{"formula": "MgO", "sg": "Fm-3m", "case": "vacancy of Mg next to a vacancy of Mg, charge -2, spin 1, about D2h symmetry, nucleus: Mg with 6 O at 2.04 to 2.16 Å, 2.11 Å from the atom with the most spin, mean of 4 alike", "xc": "DD-PBE0 on HSE06 geometries", "²⁵Mg quadrupolar coupling constant CQ [MHz]": 5.37, "spin density integrated over the atom's Voronoi cell [electrons]": -0.004}
{"formula": "α-quartz SiO2", "sg": "P3221", "case": "C on O's site next to Mg on Si's site, charge 0, spin 1, about C1 symmetry, nucleus: Mg with 4 O at 1.84 to 2.21 Å, part of the defect, 2.84 Å from the atom with the most spin", "xc": "HSE06 hybrid DFT", "remark": "the ground state is unsure", "²⁵Mg quadrupolar coupling constant CQ [MHz]": -22.2, "asymmetry parameter η": 0.35, "spin density integrated over the atom's Voronoi cell [electrons]": 0.008, "integrated s spin density inside the atomic PAW sphere [electrons]": 0.001, "local p-channel spin population (PAW-sphere projection) [electrons]": 0.001, "d-projected spin magnetization within the atom's PAW sphere [electrons]": 0.001}
{"formula": "β-Si3N4", "sg": "P63/m", "case": "Mg on Si's site next to O on N's site, charge +1, spin 1, on the N site with 3 Si at a mean 1.74 Å, about C1 symmetry, nucleus: Mg with 3 N at 1.90 to 2.01 Å and 1 O at 1.94 Å, part of the defect, 1.97 Å from the atom with the most spin", "xc": "r2SCAN on HSE06 geometries", "²⁵Mg quadrupolar coupling constant CQ [MHz]": -9.62, "spin density integrated over the atom's Voronoi cell [electrons]": -0.003}
{"formula": "4H-SiC", "case": "magnesium on the silicon site, 4H polytype, charge -1, spin 1/2, on the quasi-cubic site of Si, about Cs symmetry, nucleus: Mg with 4 C at 2.06 to 2.18 Å, part of the defect, 2.18 Å from the atom with the most spin", "xc": "PBEsol on HSE06 geometries", "remark": "a mean over unlike nuclei or directions", "²⁵Mg quadrupolar coupling constant CQ [MHz]": 11.8, "spin density integrated over the atom's Voronoi cell [electrons]": 0.044}
{"formula": "c-In2O3", "case": "complex of magnesium on the indium site and an indium vacancy defect, charge -1, spin 1/2, on the In site with 6 O at a mean 2.18 Å and the In site with 6 O at a mean 2.19 Å, about C1 symmetry, nucleus: Mg with 5 O at 2.05 to 2.15 Å, part of the defect, 2.52 Å from the atom with the most spin", "xc": "HSE06 hybrid DFT", "²⁵Mg quadrupolar coupling constant CQ [MHz]": 8.02, "asymmetry parameter η": 0.40, "spin density integrated over the atom's Voronoi cell [electrons]": 0.000}
{"formula": "Si", "case": "substitutional magnesium dopant, charge -1, spin 1/2, about C3v symmetry, nucleus: Mg with 4 Si at 2.49 to 2.66 Å, part of the defect, 2.66 Å from the atom with the most spin", "xc": "r2SCAN on HSE06 geometries", "²⁵Mg quadrupolar coupling constant CQ [MHz]": 13.3, "spin density integrated over the atom's Voronoi cell [electrons]": 0.105}